Calculated properties

Task: estimate the r2SCAN meta-GGA result for Y6Co2Pd (space group Immm).
Answer: magnetisation 0.028 T and spin polarisation at Fermi level 12 %

Task: estimate the r2SCAN meta-GGA result for HfTiZn (space group P4/nmm).
Answer: states at Fermi level with spin-orbit coupling 0.88 per eV per atom and cohesive energy with spin-orbit coupling 4.23 eV/atom

Q: What does HSE06 hybrid DFT give for IrSi3As2 (space group P1)?
A: The theoretical least direct gap is 1.48 eV, the theoretical band gap with spin-orbit coupling is 1.02 eV and the theoretical least direct gap with spin-orbit coupling is 1.38 eV.

Q: What does r2SCAN+rVV10 give for CuS2Br (space group P21/c)?
A: The electron mass (along b) is 0.81 m_e, the electron mass (at 6° from [10−1]) is 2.7 m_e and the electron mass (at 24° from [101]) is 3.3 m_e.

Task: estimate the r2SCAN meta-GGA result for Zr3Zn4 (space group I4/mmm).
Answer: volume 18 Å³/atom

Task: estimate the r2SCAN meta-GGA result for Cs2LiAu3F12 (space group R-3).
Answer: energy above hull 0.0 meV/atom, cohesive energy 3.27 eV/atom, density 5.90 g/cm³ and formation energy with spin-orbit coupling -1.974 eV/atom

Q: What does r2SCAN+rVV10 give for Ba5Cd2Sb5F (space group Cmcm)?
A: The states at Fermi level with spin-orbit coupling is 0.05 per eV per atom.

Q: What does r2SCAN meta-GGA give for Y6Ag2S (space group P21/c)?
A: The nearest neighbours (Y–S) is 2.72 Å and the nearest neighbours (Y–Ag) is 2.97 Å.

Q: What does r2SCAN meta-GGA give for TiAu4Zn (space group C2/m)?
A: The interband ε2 (3 eV) is 20 and the interband ε2 (5 eV) is 8.0.

Task: estimate the r2SCAN+U result for MnSO4 (space group Pmn21).
Answer: energy of formation -1.8 eV/atom
When MnSO4 (Cmcm) is measured, the formation enthalpy is -1064 kJ/mol (298 K).

Q: What does r2SCAN meta-GGA give for Ba2Au3InGa4 (space group P-4m2)?
A: The absorption of a small sphere in water (400 to 700 nm) is 20 μm²/μm³ and the absorption of a small sphere in water (700 to 1350 nm) is 5.9 μm²/μm³.

Q: What does r2SCAN meta-GGA give for CeMg5Ru2 (space group P42/ncm)?
A: The electrons per atom (filled shells, Ce 5d) is 2.9, the band centre from the Fermi level (filled shells, Ce 5d) is -2.68 eV, the electrons per atom (filled shells, Ce 4f) is 1.2, the band centre from the Fermi level (filled shells, Ce 4f) is -1.67 eV, the electrons per atom (filled shells, Ru 4d) is 7.8 and the band centre from the Fermi level (filled shells, Ru 4d) is -2.30 eV.

Task: estimate the r2SCAN+U result for SrYNiO4 (space group I4mm).
Answer: shear modulus 86.4 GPa, Young's modulus 218 GPa, Poisson ratio 0.26, density 5.85 g/cm³, hydrostatic bulk modulus 153 GPa and universal anisotropy index 0.18

Task: estimate the r2SCAN meta-GGA result for Ba2SrMoO6 (space group C2/m).
Answer: distance to the next valence band 0.14 eV

Q: What does r2SCAN meta-GGA give for Ca3Al2N4 (space group P212121)?
A: The gap slope with pressure is 38.0 meV/GPa, the theoretical gap slope with log volume is -4.44 eV, the theoretical least direct gap slope with log volume is -4.11 eV and the hydrostatic bulk modulus is 117 GPa.

Task: estimate the r2SCAN meta-GGA result for Ca(AsF6)(BF4) (space group Pnma).
Answer: energy above hull 0.0 meV/atom, cohesive energy 4.57 eV/atom and density 3.25 g/cm³

Q: What does r2SCAN meta-GGA give for Cu3RuF8 (space group C2)?
A: The volume is 13 Å³/atom.

Q: What does HSE06 hybrid DFT give for ordered YHf0.5Zr0.5N2 (space group P2/m)?
A: The theoretical band gap is 0.0 eV.

Q: What does r2SCAN meta-GGA give for FeCo4Ga (space group C2/m)?
A: The field gradient Vzz (Fe) is 2.18 ×10²¹ V/m², the field gradient's asymmetry (Fe) is 0.35, the field gradient Vzz (Ga) is 3.05 ×10²¹ V/m², the field gradient's asymmetry (Ga) is 0.32, the quadrupole coupling size (Ga) is 12.6 MHz and the highest NQR line (Ga) is 6.42 MHz.

Task: estimate the r2SCAN+U result for MnAlF5 (space group Cmcm).
Answer: elastic constant (C44) 67.0 GPa, elastic constant (C55) 38.9 GPa and elastic constant (C66) 29.9 GPa

Q: What does r2SCAN+rVV10 give for C21H14IN (space group P-1)?
A: The mean Bader charge (C) is 0.01 e, the mean Bader charge (H) is 0.07 e, the mean Bader charge (N) is -1.29 e and the mean Bader charge (I) is 0.13 e.

Q: What does r2SCAN meta-GGA give for Sc6CrBi2 (space group P-62m)?
A: The volume is 24 Å³/atom.

Task: estimate the r2SCAN meta-GGA result for YTiP2 (space group R-3m).
Answer: mean Bader charge (Y) 1.76 e, mean Bader charge (Ti) 1.59 e and mean Bader charge (P) -1.67 e

Q: What does r2SCAN meta-GGA give for Zr6FeNi (space group Amm2)?
A: The electrons per atom (filled shells, Zr 4d) is 3.1, the band centre from the Fermi level (filled shells, Zr 4d) is -1.60 eV, the electrons per atom (filled shells, Fe 3d) is 6.8, the band centre from the Fermi level (filled shells, Fe 3d) is -2.01 eV, the electrons per atom (filled shells, Ni 3d) is 8.8 and the band centre from the Fermi level (filled shells, Ni 3d) is -2.59 eV.